compound & symmetry & system & observed & theory & result \\
\hline
D022 Ga₃Ta & - & - & - & r2SCAN & elastic stiffness coefficient c33 269.4 GPa; elastic stiffness coefficient c44 80.09 GPa; ab-plane unscreened plasma frequency 2.448 eV; ρ × λ (directional average) 43.84 10⁻¹⁶ Ω m²; (ρλ)_ab 47.41 10⁻¹⁶ Ω m²; Poisson's ratio (Voigt–Reuss–Hill average) 0.237 \\
VTi₂CN₂ & No. 139 & - & - & PBEsol & elastic stiffness coefficient c33 580.0 GPa; elastic stiffness coefficient c44 171.9 GPa; orientationally averaged unscreened plasma frequency 5.755 eV; ab-plane unscreened plasma frequency 6.751 eV; ħω_p,c 2.864 eV; ρ × λ (directional average) 8.389 10⁻¹⁶ Ω m² \\
SiC (carborundum) & No. 187 & (0001) biaxial strain, ε = -0.5% & unstrained SiC (α, wurtzite, P63mc): Poisson's ratio = 0.16 & rev-vdW-DF2 & elastic stiffness coefficient c33 32.57 GPa; elastic stiffness coefficient c44 11.18 GPa; energy difference ΔE with respect to the unstrained lattice 1.570 meV atom⁻¹; mean biaxial stress (tension positive) -3.524 GPa; Poisson's ratio (Voigt–Reuss–Hill average) 0.245 \\
PbFI & No. 129 & - & - & PBEsol & elastic stiffness coefficient c33 13.89 GPa; elastic stiffness coefficient c44 9.88 GPa; Poisson's ratio (Voigt–Reuss–Hill average) 0.245; aggregate compressional wave velocity V_P 2.193 km s⁻¹; speed of sound (shear waves, polycrystal) 1.274 km s⁻¹; elastic-constant Debye temperature T_D 141.7 K \\